Calculated properties

Formula; Symmetry; Case; Method; Remark; Result
Sc₄Co₃Ga; P4/mmm; -; PBEsol; -; "N(E) within ~0.4 eV of EF 0.546 states/eV per atom; spin polarisation near the Fermi level 10.71 %; maximum spin magnetic moment on a single atom 0.419 μB"
MoAl12; Im-3; -; HSE06; -; N(E) within ~0.4 eV of EF 0.265 states/eV per atom
PdCu₂; I4/mmm; Cu_Pd⁰ defect, 27 atoms/cell; r2SCAN+SOC; -; N(E) within ~0.4 eV of EF 0.280 states/eV per atom
ScIBr; P2₁/m; S_Br defect, 1 of 8 replaced; LDA; -; N(E) within ~0.4 eV of EF 0.698 states/eV per atom
Y₃Ni₈Ag; Cm; Y_Ni⁰ defect (site 2 of 4), 36 atoms/cell; BEEF-vdW; -; N(E) within ~0.4 eV of EF 0.766 states/eV per atom
Mn₆B₂Si; Immm; Ni_Mn defect (3-fold site), 1 of 24 replaced; HSEsol; -; "N(E) within ~0.4 eV of EF 0.292 states/eV per atom; spin polarisation near the Fermi level -10.54 %; maximum spin magnetic moment on a single atom 2.954 μB"
SrPd3Au2; P6/mmm; -; LDA; -; N(E) within ~0.4 eV of EF 0.610 states/eV per atom
BaSrZn₂; P4/mmm; Sr_Ba⁰ defect, 32 atoms/cell; HSE06; -; N(E) within ~0.4 eV of EF 0.662 states/eV per atom
ScZr4N; P-1; neutral Zr vacancy (14-fold site), 36-atom cell; r2SCAN+SOC; -; N(E) within ~0.4 eV of EF 0.939 states/eV per atom
TiTa₂VSi₈; C2; -; r2SCAN+SOC; -; N(E) within ~0.4 eV of EF 0.423 states/eV per atom
CsCl-type CaPd; Pm3̄m; Hᵢ⁰ defect, 32 atoms/cell; r2SCAN+SOC; -; N(E) within ~0.4 eV of EF 0.336 states/eV per atom
Nb₃Ni₂; I4/mmm; Ni_Nb⁰ defect (14-fold site), 25 atoms/cell; HSE06; -; N(E) within ~0.4 eV of EF 0.712 states/eV per atom
ZrVB₄; P6/mmm; Nb_Zr defect, 1 of 4 replaced; HISS; -; N(E) within ~0.4 eV of EF 0.271 states/eV per atom
Ba₃ScSn₂O₉; P3̄m1; Ti_Sn defect, 1 of 6 replaced; HSE06; doubtful: the cells may be in different spin or electronic states, so their differences needn't come from the stated change; "N(E) within ~0.4 eV of EF 0.014 states/eV per atom; total spin moment ms of the cell 3 μB; maximum spin magnetic moment on a single atom 0.754 μB"
PtPdSi₂; Pmc2₁; -; SCAN; -; N(E) within ~0.4 eV of EF 0.235 states/eV per atom
Nb3V8Ru; R3m; -; r2SCAN+SOC; -; N(E) within ~0.4 eV of EF 0.803 states/eV per atom